First-principles data

We ran transition-state theory on HSE06-D3(BJ)//r2SCAN+rVV10 on the reaction N-H* + MoO2Cl2 → N-MoO2Cl* + HCl at a full inhibitor layer of 1,2-ethanedithiol (bound by ethanedithiol + NH2* → C2H5S2* + NH3; 3.4 per nm²) on amorphous Si3N4 surface with 4.3 NH2 nm⁻² and 4.3 NH nm⁻² (1.16 nm² surface unit cell, gas-phase pressure of 10 Pa) (remark: not checked against measurements; its edge-sharing tetrahedra may be unusually reactive; one patch of a glass that a learned potential made; the reference layer relaxed to a lower form; the slab has a lower form; with estimated vibrations) and found that its log10 of the net rate per site in s⁻¹, ignoring competing reactions (250 °C) is -6.2, its log10 of the net rate per site in s⁻¹, ignoring competing reactions (400 °C) is -5.0 and its log10 of the net rate per site in s⁻¹, ignoring competing reactions (550 °C) is -4.2.